{"formula": "hydroxyl-terminated beta-Ga2O3 (010) surface carrying 5.8 OH/nm² at terminal sites and 5.8 OH/nm² at bridging sites", "case": "surface O atom (bonded to 2 Ga, and to Zn of the adsorbate; 2.0 Å below the adsorbate-free surface's top heavy atom) beside the adsorbed product of the step O-ZnEt* + H2O → O-Zn(OH)* + C2H6 (earlier: ZnEt2 binds at O-H and loses Et as C2H6), adsorbed at a surface density of 0.73 × 10¹⁴ per cm²", "xc": "r²SCAN on r²SCAN+rVV10 geometries", "remark": "the product may have lower forms", "Bader atomic charge q(O) in the electronic ground state [e]": -1.30, "Bader charge on O in the core-hole state, including the charge of the hole [e]": -0.77}
{"formula": "monoclinic hafnium oxide", "case": "Ta–Sr defect pair (Ta_Hf–Sr_Hf), q = -1", "xc": "r2SCAN", "O Bader charge (one atom, 3.2 Å from the defect center) [e]": -1.33, "O Bader charge (one atom, 3.3 Å from the defect center) [e]": -1.35, "O Bader charge (one atom, 3.4 Å from the defect center) [e]": -1.33, "O Bader charge (one atom, 3.6 Å from the defect center) [e]": -1.34, "Hf Bader charge (one atom, 3.7 Å from the defect center) [e]": 2.62, "O Bader charge (one atom, 3.8 Å from the defect center) [e]": -1.33}
{"formula": "hydroxylated monoclinic ZrO2(-111) surface (4.5 bridging OH/nm²)", "case": "surface O atom (bonded to 3 Zr, and to Hf of the adsorbate; 0.8 Å below the adsorbate-free surface's top heavy atom) beside intact adsorbed Hf(NEtMe)4, adsorbed at a surface density of 0.75 × 10¹⁴ per cm²", "xc": "r²SCAN on r²SCAN+rVV10 geometries", "remark": "at best metastable, as a reacted form is lower; a bond of the surface opens", "Bader atomic charge q(O) in the electronic ground state [e]": -1.36, "Bader charge on O in the core-hole state, including the charge of the hole [e]": -0.84}
{"formula": "ordered Hf0.5Zr0.5O2", "sg": "Pc", "case": "Ta–Si defect pair (Ta_Hf–Si_Hf), polar orthorhombic, layer-by-layer Hf/Zr ordering on (001), defect charge +1", "xc": "r2SCAN", "partial charge q from Bader analysis of one O atom 2.9 Å away from the defect center, the higher in signed value of 2 types there [e]": -1.29, "O Bader charge averaged over 2 atoms located 3.2 Å from the center of the defect [e]": -1.31, "O Bader charge (one atom, 3.4 Å from the defect center) [e]": -1.31, "O Bader charge (one atom, 3.7 Å from the defect center) [e]": -1.47, "O Bader charge (one atom, 3.9 Å from the defect center) [e]": -1.28, "O Bader charge (one atom, 4.1 Å from the defect center) [e]": -1.34}